Calculated properties

## ZrS₂ in #12, neutral S(Zr) (site 2 of 2), 36-atom cell, S-rich
r2SCAN-L results
remark: doubtful: it includes the strain energy of another functional's geometry
formation energy: 1.75 eV

## ScSe in P63/mmc, neutral Se vacancy (site 2 of 2), 32-atom cell, Sc-rich
r2SCAN results
formation energy: 0.93 eV

## Hf₄Ti₂CN₅ in #156, neutral V(C), 48-atom cell, from the pure elements
PET-MAD-S 1.6 (machine-learned potential) results
formation energy: 2.20 eV

## MgZrTa₂O₈ in #3, neutral V(O) (site 4 of 4), 24-atom cell, from the pure elements
MACE-MPA-0+D3(BJ) (machine-learned potential) results
formation energy: 6.24 eV

## Ba5Mg4In4 in P-1, neutral Ba vacancy (4-fold site), 26-atom cell, from the pure elements
MACE-MPA-0 (machine-learned potential) results
formation energy: 0.61 eV

## IrNi₁₄Ga in #38, neutral V(Ni) (site 6 of 7), 48-atom cell, from the pure elements
r2SCAN results
remark: doubtful
formation energy: 1.19 eV

## Ca₂MnBr₆, neutral Mn(Ca) in a sheet, 27-atom cell, from the pure elements
LDA results
remark: doubtful: it includes the strain energy of another functional's geometry
formation energy: 4.29 eV

## LiMoOsAl in #216, neutral Al(Li), 32-atom cell, from the pure elements
HSE06 results
remark: doubtful: it includes the strain energy of another functional's geometry
formation energy: 0.31 eV

## ScRuRh2B in P4/mmm, neutral H interstitial, 30-atom cell, from the pure elements
r2SCAN results
formation energy: -0.48 eV

## PtCu₂Al in #123, neutral Al(Pt), 32-atom cell, from the pure elements
SevenNet-l3i5 (machine-learned potential) results
formation energy: 1.29 eV

## Cs2PdH4 in P42/mnm, neutral H interstitial, 28-atom cell, from the pure elements
LAK results
remark: doubtful: it includes the strain energy of another functional's geometry
formation energy: 0.86 eV

## Ge8S3Te5 in Cm, neutral Te vacancy (site 3 of 3), 32-atom cell, from the pure elements
HSE06 results
remark: doubtful: it includes the strain energy of another functional's geometry
formation energy: 1.84 eV

## Y₃Sc₂InN₆ in #99, neutral Sc(Y) (site 1 of 3), 48-atom cell, from the pure elements
PET-OMat-S (machine-learned potential) results
formation energy: -0.26 eV

## Cd6HgS4Se3 in R3m, neutral S interstitial, 42-atom cell, from the pure elements
MACE-MPA-0+D3(BJ) (machine-learned potential) results
formation energy: 0.96 eV

## InTaOBr4 in P1, neutral Br vacancy (site 1 of 2), 28-atom cell, from the pure elements
HSE06 results
remark: doubtful: it includes the strain energy of another functional's geometry
formation energy: 2.39 eV

## MgSb₄Te₇ in #164, neutral V(Mg), 48-atom cell, from the pure elements
PET-OMat-S+D3(BJ) (machine-learned potential) results
formation energy: 1.92 eV

## Ru₃PdAl₄ in #47, neutral Pd(Al) (next to 6 Al, 2 Pd and 6 Ru), 32-atom cell, from the pure elements
r2SCAN+D3(BJ) results
formation energy: 2.64 eV

## WGeSi in #107, neutral Oᵢ, 36-atom cell, from the pure elements
r2SCAN results
formation energy: 1.55 eV

## ordered Si₁.₅Ge₀.₅C in #115, neutral Fᵢ, 48-atom cell, from the pure elements
r2SCAN results
remark: doubtful: the cell, or its vacuum, may be too small for this result
formation energy: -1.87 eV

## Nb₆RhNi in #200, neutral Nb(Ni), 32-atom cell, from the pure elements
PBEsol results
formation energy: 0.49 eV

## ordered In₀.₃₇₅Ga₀.₆₂₅Se₀.₅S₀.₅ in #1, neutral V(Se) (site 1 of 4), 32-atom cell, from the pure elements
rMS-RPBEl results
remark: doubtful: it includes the strain energy of another functional's geometry
formation energy: 1.63 eV

## YPd₅Si in #123, neutral Si(Pd) (11-fold site), 28-atom cell, from the pure elements
PBEsol results
formation energy: 1.56 eV

## La6As2SeS3 in C2/m, neutral S interstitial, 36-atom cell, from the pure elements
r2SCAN results
formation energy: -0.41 eV

## SrNiGe₂ in #10, neutral Niᵢ, 32-atom cell, from the pure elements
r2SCAN results
formation energy: 1.09 eV